{"compound": "polar orthorhombic Hf₀.₅Zr₀.₅O₂ with Ge substituting for 6.25% of the cations", "system": "(001) epitaxial film, biaxial strain of -3%, alloy modelled by one Hf₁₅Zr₁₅Ge₂O₆₄ SQS, spatially uniform switching by oxygen transit through the metal planes, via Pbcm", "method": "LDA", "remark": "the same calculation in r2SCAN+rVV10 missed its lab check; real films switch at far lower fields", "Ec,int from the path's maximum slope, forward direction [MV/cm]": 13.2, "homogeneous-switching coercive field from the path's steepest slope, backward [MV/cm]": 13.3}
{"compound": "Al₀.₇₅Sc₀.₂₅N (wurtzite), La content 16.7% of cation sites", "system": "stress-free, one Al₂₈Sc₁₂La₈N₄₈ SQS, homogeneous ferroelectric reversal along the path through the layered-hexagonal nonpolar reference", "method": "r²SCAN", "remark": "the same calculation in r2SCAN+rVV10 missed its lab check; real films switch at far lower fields", "Ec,int from the path's maximum slope, forward direction [MV/cm]": 20.3, "homogeneous-switching coercive field from the path's steepest slope, backward [MV/cm]": 28.7}
{"compound": "ZrO₂:(Sc,Nb) in the polar Pca2₁ phase, on 6.25% and 6.25% of cation sites respectively", "system": "at zero stress, one Zr₂₈Sc₂Nb₂O₆₄ SQS realization, spatially uniform switching, roles of polar and spacer layers exchanged", "method": "r²SCAN", "remark": "the same calculation in r2SCAN+rVV10 missed its lab check; another path to the same state is lower; real films switch at far lower fields", "Ec,int from the path's maximum slope, forward direction [MV/cm]": 11.8, "homogeneous-switching coercive field from the path's steepest slope, backward [MV/cm]": 11.4}
{"compound": "polar orthorhombic Hf₀.₅Zr₀.₅O₂ whose cation sites are 6.25% Gd and 6.25% Sc, with 3.12% of the O sites vacant to compensate", "system": "at zero stress, one Hf₁₄Zr₁₄Gd₂Sc₂O₆₂ SQS realization, spatially uniform switching, roles of polar and spacer layers exchanged", "method": "r²SCAN", "remark": "the same calculation in r2SCAN+rVV10 missed its lab check; the polar phase is strongly distorted; real films switch at far lower fields", "Ec,int from the path's maximum slope, forward direction [MV/cm]": 6.3, "homogeneous-switching coercive field from the path's steepest slope, backward [MV/cm]": 1.7}